We ran r2SCAN+rVV10 on a C atom (bonded to 2 H, C and P) of intact adsorbed BuPO3H2 on hydroxylated monoclinic ZrO2(-111) surface (4.5 bridging OH/nm²) (surface coverage 0.75 nm⁻²) (remark: at best metastable, as a reacted form is lower) and found that its bond distance R(C–H) is 1.09 Å, its carbon–carbon bond length is 1.53 Å, its bond distance R(C–P) is 1.78 Å and its Δz above the uppermost heavy atom of the adsorbate-free surface is 3.4 Å.

When (0001)-oriented wurtzite Al0.67Sc0.33N between short-circuited titanium-terminated TiN(111) electrodes (8 cation planes thick, ordered alloy with zigzag chains of the rarer cation, rock-salt TiN strained to fit the film, single domain, with 1/3 O added for each outermost cation at its top interface) is calculated with r2SCAN+rVV10 (remark: not checked against measurements; the electrode is strained by up to 5.6%; an interface reacted; sensitive to spin; carriers spilled into the film in r2SCAN+rVV10, so barriers and fields reflect a pinned band edge, not the interface; such voltages were far off in lab checks, mostly with the wrong sign), the built-in bias V_bi (TE minus BE electron barrier, D = 0) is -0.49 V.

When an O atom (bonded to 2 Ga; 3.52 Å from the defect) at an O vacancy (charge 0; the missing O was bonded to 3 Ga; nearest metals Ga at 2.1 Å, Ga at 2.1 Å, Ga at 2.3 Å, Ga at 3.0 Å and Ga at 3.2 Å) in amorphous Ga2O3 is calculated with HSE06 on r2SCAN geometries (remark: such values missed their lab check; a learned potential made the glass), the ¹⁷O quadrupole coupling constant (C_Q) is -6.21 MHz.

We ran rev-vdW-DF2 on the decomposition of surface-bound H2O to surface-bound OH and H on Mo(321) with 3.0 coadsorbed (CH3)3CN per nm² (in-plane cell area 1.67 nm²) (remark: this method missed its lab check on clean surfaces' barriers; the layer has a lower arrangement that the search missed; counts from the reactant's rearranged layer; the top may be too high, as its layer is in a higher form than the reactant's; the search may have missed a lower arrangement of the layer; the clean surface's cell may differ in width) and found that its ΔE_TS relative to the clean surface (gas-phase reference for both) is 0.10 eV.

We ran LAK on r2SCAN geometries on a Ga atom (bonded to 4 O; to 5 O without the defect; 2.15 Å from the defect) at an O vacancy holding one H (charge +1; as H on metal; the missing O was bonded to 1 In and 2 Ga; nearest metals Ga at 1.6 Å, In at 2.1 Å, Ga at 2.1 Å, In at 3.5 Å and Ga at 3.7 Å) in amorphous In-Ga oxide (In:Ga = 1:1) (remark: such values missed their lab check; a learned potential made the glass) and found that its NQCC C_Q for Ga-71 is -10.5 MHz.

We ran HSE06 on r2SCAN geometries on an O atom (bonded to 3 Ga at 1.86 to 1.88 Å) (the highest in coupling of 3 such) in amorphous indium-gallium oxide (1:5 In:Ga) (melt-quench model no. 4, without defects) (remark: such values missed their lab check; a learned potential made the glass) and found that its ¹⁷O quadrupole coupling constant (C_Q) is 6.84 MHz.

When titanium aluminide [P4/mmm, tetragonal] (CuAu-type (L1_0), balanced biaxial tension within (110), zero stress normal to the plane) is calculated with r2SCAN, the M_biaxial (small-strain limit) is 232 GPa.

When a short-circuited Cr(001)/PbTiO3(001)/Cr(001) capacitor with a tetragonal P4mm film (16 cation planes thick, ending in TiO2 below and PbO above, bcc Cr strained to fit the film, abrupt single-domain model) is calculated with PBEsol on r2SCAN+rVV10 geometries (remark: not checked against measurements; carriers spilled into the film in r2SCAN+rVV10, so barriers and fields reflect a pinned band edge, not the interface; sensitive to the k-mesh; such voltages were far off in lab checks, mostly with the wrong sign), the built-in bias V_bi (TE minus BE electron barrier, D = 0) is -0.15 V.